Simulation summary

## TiN (100), bare, reaction [C2H5O]* + Mo(CO)6 → [C2H5O]Mo(CO)5* + CO at a full inhibitor layer of ethanol (bound by EtOH → C2H5O* + ½ H2; 6.7 per nm²), 1.78 nm² supercell, gas pressure 10 Pa
transition-state theory on r²SCAN+rVV10 results
remark: not checked against measurements; from a constrained structure, not a true saddle; its electronic state is in doubt; with estimated vibrations
log10 of the prefactor of the reaction from the adsorbed state in s⁻¹ at 250 °C: 10.6
log10[k(250 °C)/s⁻¹] for the adsorbed precursor state reacting: -28.4

## amorphous SiO$_2$ surface bearing 4.1 OH groups per nm², reaction O-H* + Ru(tmm)(CO)3 → O-Ru(CO)3(tmm·H)* (Ru(tmm)(CO)3 = tricarbonyl(trimethylenemethane)ruthenium) at a full inhibitor layer of (dimethylamino)dimethyl(octyl)silane (bound by SiMe2(nOct)(NMe2) + H* → SiC10H23* + C2H7N; 2.8 per nm²), slab cell with a surface area of 1.45 nm²
ωB97M-V//r²SCAN+rVV10 results
remark: not checked against measurements; from a constrained structure, not a true saddle; one patch of a glass that a learned potential made; the slab has a lower form
transition-state energy referenced to the reactants at infinite separation: 3.07 eV
surface reaction barrier starting from the adsorbed state: 3.93 eV
ΔE‡ shift of the TS level by the inhibitor (inhibited − uninhibited, best site on each): 2.94 eV

## bare (110) face of tungsten, reaction [C4H9S]* + ZrCl4 → Cl* + [C4H9S]ZrCl3* at a full inhibitor layer of butanethiol (bound by BuSH → C4H9S* + ½ H2; 6.1 per nm²), less one molecule per cell,, 1.48 nm² supercell, gas pressure 10 Pa
transition-state theory on r²SCAN+rVV10 results
remark: not checked against measurements; from a constrained structure, not a true saddle; the reference layer relaxed to a lower form; the top may be a constrained point on the way into the layer; with estimated vibrations
Arrhenius parameter E$_a$ for the rate constant from the adsorbed state at 250 °C: 0.94 eV
log10 of the prefactor of the reaction from the adsorbed state in s⁻¹ at 250 °C: 12.1
log10[k(250 °C)/s⁻¹] for the adsorbed precursor state reacting: 3.1
log10 of the back-reaction rate constant in s⁻¹ at 250 °C: -5.6
log10 of the reactive sticking probability at 250 °C: -9.4

## amorphous HfO$_2$ surface bearing 6.7 OH groups per nm², tetrakis(dimethylamido)hafnium adsorbed on a full inhibitor layer of butyltrihydroxysilane (bound by Si(nBu)(OH)3 + OH* → SiC4H11O3* + H2O; 4.2 per nm²), slab cell with a surface area of 1.19 nm²
transition-state theory on rev-vdW-DF2//r²SCAN+rVV10 results
remark: not checked against measurements; one patch of a glass that a learned potential made; the reference layer relaxed to a lower form; with estimated vibrations
log10 of the rate constant for non-dissociative desorption in s⁻¹ at 150 °C: 12.5

## amorphous Al$_2$O$_3$ surface bearing 7.2 OH groups per nm², reaction O-[C8H11O2Si]* + MoCl5 → O-MoCl4* + [C8H11O2Si]Cl at a full inhibitor layer of trimethoxy(phenyl)silane (bound by SiPh(OMe)3 + H* → SiC8H11O2* + CH4O; 1.8 per nm²), 1.11 nm² supercell, gas pressure 10 Pa
transition-state theory on optB88-vdW//r²SCAN+rVV10 results
remark: not checked against measurements; a product has no bond to the surface, and might desorb; one patch of a glass that a learned potential made; other bonds change too; the separated products may be too high; the slab has a lower form; with estimated vibrations
log10 of the first-order rate constant for desorption of the gaseous product in s⁻¹ at 400 °C: 12.7

## bare (110) face of molybdenum, Mo(CO)6 adsorbed on a full inhibitor layer of butyltrihydroxysilane (bound by Si(nBu)(OH)3 → SiC4H11O3* + ½ H2; 5.2 per nm²), 1.54 nm² supercell, gas pressure 10 Pa
transition-state theory on r²SCAN+rVV10 results
remark: not checked against measurements; the reference layer relaxed to a lower form; with estimated vibrations
log10 of the equilibrium fractional coverage of the molecular (non-dissociated) precursor state at 250 °C, ignoring its reactions: -9.6

## bare (0001) face of ruthenium, bis(ethylcyclopentadienyl)manganese adsorbed, slab cell with a surface area of 1.01 nm²
optB88-vdW//r²SCAN+rVV10 results
remark: not checked against measurements; crowded by its periodic images; the adsorbed molecule has a nearly broken bond; the gas's spin state is unsure
E$_{ads}$ of the molecule (negative = bound): -4.07 eV

## bare β-Mo2N(001), reaction HfCl4 → HfCl3* + Cl*, 1.44 nm² cell
optB88-vdW//r²SCAN+rVV10 results
remark: not checked against measurements; its electronic state is in doubt; r2SCAN+rVV10's magnetism here may be an artefact; the product is barely a minimum; the slab has a lower form
reaction energy with the products still adsorbed, referenced to the separated reactants: -2.65 eV